DFT results

At the r2SCAN level, NaCaLuH6 (space group P-6) (-1.5% biaxial strain in the (0001) plane) shows a lattice constant a of 5.662 angstrom, a cell parameter along the c axis of 3.399 angstrom, a ρ of 4.294 g cm⁻³, an average nearest-neighbor distance ⟨dNN⟩ of 2.165 angstrom, a minimum first-shell distance around Na of 2.191 angstrom and a maximum distance from Na to its first-shell neighbors of 2.191 angstrom. According to r²SCAN+rVV10, CdSn2I6 (space group C2/m) (+1% uniaxial strain along [100]) has a lattice constant a of 16.18 angstrom, a unit cell dimension b of 4.373 angstrom, a cell parameter along the c axis of 10.34 angstrom, a ρ of 5.199 g cm⁻³, an average nearest-neighbor distance ⟨dNN⟩ of 3.080 angstrom and a minimum first-shell distance around Cd of 3.007 angstrom.